Calculated properties

Sb-site-doped InSb (F-43m) with 2.3×10²⁰ Si atoms per cm³ (1.56% of that sublattice), neutral dopant repeated periodically, cell clamped at the dopant-free r2SCAN+rVV10 lattice, SO coupling ignored | TASK on r²SCAN geometries (remark: not checked against measurements) | εv − εF for the undoped host with a jellium background at matched hole concentration: 0.134 eV
γ-InSe in space group R3m with As on 2% of its Se sites, N(As) = 3.4×10²⁰ cm⁻³, bulk layered, fixed cell of the undoped crystal (r2SCAN+rVV10), periodic neutral dopants, lower-half site (along z) with 3 In nearest neighbors, 3m site, SOC excluded | r²SCAN on r²SCAN+rVV10 geometries (remark: not checked against measurements; another form is close in energy, and other methods may prefer it) | εv − εF for the undoped host with a jellium background at matched hole concentration: 0.239 eV
Si₃Ge (P-4m2) with a substitutional Tl concentration of 7.5×10²⁰/cm³ (6.25% of Ge lattice sites), neutral dopants arranged periodically in an ordered alloy, fixed undoped r2SCAN cell, without spin-orbit interaction | r²SCAN (remark: not checked against measurements) | εv − εF for the undoped host with a jellium background at matched hole concentration: 0.284 eV
AlAs (F-43m) with 6.25% of the Al atoms replaced by Zn (1.4×10²¹ cm⁻³), neutral dopants in a periodic supercell, undoped r2SCAN lattice parameters, without SOC | LAK on r²SCAN geometries (remark: not checked against measurements) | Fermi level penetration into the valence band (rigid bands of the pure host, same hole density): 0.231 eV | Fermi-level density of states N(EF) for the same number of holes in rigid host bands: 8.9e+21 per eV per cm³